Computed values

| formula | case | theory | remark | result |
|---|---|---|---|---|
| the reaction Ru(CH2CHCHCH2)(PhEt)* + O* → Ru(CH2CHCHCH)(PhEt)* + OH* on Ru(0001) | PhEt: ethylbenzene | harmonic transition-state theory on optB88-vdW//rev-vdW-DF2 | the same calculation in rev-vdW-DF2 missed its lab check on barriers | log10 of the forward rate constant in s⁻¹ (200 °C, per site at unit coverages) -3.1; log10 of the forward rate constant in s⁻¹ (300 °C, per site at unit coverages) -0.4; log10 of the forward rate constant in s⁻¹ (400 °C, per site at unit coverages) 1.6; log10 of the backward rate constant in s⁻¹ (300 °C, per site at unit coverages) -2.3 |
| dissociation of adsorbed SiCl3N(CH3)2 into adsorbed SiCl2N(CH3)2 and Cl on the Co/Si-terminated CoSi2(110) surface | - | harmonic transition-state theory on rev-vdW-DF2 | this method missed its lab check on barriers | log10 of the forward rate constant in s⁻¹ (200 °C) 7.1; log10 of the forward rate constant in s⁻¹ (300 °C) 7.8; log10 of the forward rate constant in s⁻¹ (400 °C) 8.3; log10 of the backward rate constant in s⁻¹ (300 °C, per site at unit coverages) 0.6; log10 of the reaction probability per collision from the gas (300 °C) -3.8 |
| reaction MoF5* + Si* → MoF4* + SiF* on Si-terminated hexagonal MoSi2(10-11) | - | harmonic transition-state theory on optB88-vdW//rev-vdW-DF2 | the same calculation in rev-vdW-DF2 missed its lab check on barriers; the surface itself rearranges; further bonds break past the saddle | log10 of the forward rate constant in s⁻¹ (200 °C, per site at unit coverages) 4.0; log10 of the forward rate constant in s⁻¹ (300 °C, per site at unit coverages) 5.7; log10 of the forward rate constant in s⁻¹ (400 °C, per site at unit coverages) 6.8; log10 of the backward rate constant in s⁻¹ (300 °C, per site at unit coverages) -0.1 |
| decomposition SiH2I* → SiH2* + I* over Ni-terminated δ-Ni2Si(100), indexed with b < a < c | - | harmonic transition-state theory on optB88-vdW//rev-vdW-DF2 | the same calculation in rev-vdW-DF2 missed its lab check on barriers; a pose with a barely broken bond is lower | log10 of the forward rate constant in s⁻¹ (200 °C) 9.5; log10 of the forward rate constant in s⁻¹ (300 °C) 10.1; log10 of the forward rate constant in s⁻¹ (400 °C) 10.5 |
| O-transfer step from adsorbed CCHCHCO to the Rh(111) surface, CCHCHCO* → CCHCHC* + O* | - | harmonic transition-state theory on RPBE//rev-vdW-DF2 | - | log10 of the forward rate constant in s⁻¹ (200 °C) -4.3; log10 of the forward rate constant in s⁻¹ (300 °C) -1.2; log10 of the forward rate constant in s⁻¹ (400 °C) 1.0; log10 of the backward rate constant in s⁻¹ (300 °C, per site at unit coverages) -0.4 |
| H-elimination step cyclo[CH(CH3)CH2CH2CH2CH2]* → cyclo[C(CH3)CH2CH2CH2CH2]* + H* on an Al3Sc(111) slab with Al/Sc termination | - | harmonic transition-state theory on RPBE//rev-vdW-DF2 | the reactant is unbound in this method, so this means little | log10 of the forward rate constant in s⁻¹ (200 °C) -2.9; log10 of the forward rate constant in s⁻¹ (300 °C) -0.3; log10 of the forward rate constant in s⁻¹ (400 °C) 1.5 |
| AlH3I(a) → AlH2I(a) + H(a) on the Al-terminated (110) face of Al3Ti | - | harmonic transition-state theory on optB88-vdW//rev-vdW-DF2 | the same calculation in rev-vdW-DF2 missed its lab check on barriers | log10 of the forward rate constant in s⁻¹ (200 °C) 12.5; log10 of the forward rate constant in s⁻¹ (300 °C) 12.7; log10 of the forward rate constant in s⁻¹ (400 °C) 12.8; log10 of the backward rate constant in s⁻¹ (300 °C, per site at unit coverages) 12.0 |
| dissociation of SiIOCH(CH2N(CH3)2)(CH3)* into dmap* and SiI* on Ni/Si-terminated NiSi(111) | dmap: 1-dimethylamino-2-propoxide | harmonic transition-state theory on optB88-vdW//rev-vdW-DF2 | the same calculation in rev-vdW-DF2 missed its lab check on barriers; close to its periodic image, so may depend on the cell's size; the barrier may be too low, as DFT didn't follow the whole path | log10 of the forward rate constant in s⁻¹ (200 °C) 11.0; log10 of the forward rate constant in s⁻¹ (300 °C) 11.2; log10 of the forward rate constant in s⁻¹ (400 °C) 11.4; log10 of the backward rate constant in s⁻¹ (300 °C, per site at unit coverages) 3.5 |